Mo2CoNi (space group I4/mmm), neutral B_i, 32-atom supercell | HSE | density of states within about 0.4 eV of the Fermi level 0.517 states/eV per atom | spin polarisation near the Fermi level 22.27 % | net spin moment of the cell 10.51 μB | largest spin moment on one atom 1.784 μB
FeSi2 (space group P4/mmm), As substituting for Fe, 1 in 8 | GGA-PBEsol | density of states within about 0.4 eV of the Fermi level 0.436 states/eV per atom | spin polarisation near the Fermi level 15.53 % | net spin moment of the cell 2.736 μB | largest spin moment on one atom 0.647 μB
Zr3Ir2RhAl3 (space group P31m), neutral Al-on-Zr antisite, 27-atom cell | r²SCAN+SOC | density of states within about 0.4 eV of the Fermi level 0.525 states/eV per atom
Ca2Pt3PdSi4 (space group C222) | r²SCAN+SOC | density of states within about 0.4 eV of the Fermi level 0.422 states/eV per atom
Pd7In (space group Fm-3m), Hg substituting for In, 1 in 4 | r²SCAN | density of states within about 0.4 eV of the Fermi level 1.168 states/eV per atom
Ti2NbMo3N6 (space group R3), As_N (site 1 of 2), 1 out of 24 | v2-sregTM | density of states within about 0.4 eV of the Fermi level 0.360 states/eV per atom
Be3Nb (space group R-3m), neutral V_Be (site 3 of 3), 48-atom supercell | r²SCAN | density of states within about 0.4 eV of the Fermi level 0.336 states/eV per atom
Ni2Cu3Al2In3 (space group Cm) | HISS | density of states within about 0.4 eV of the Fermi level 0.227 states/eV per atom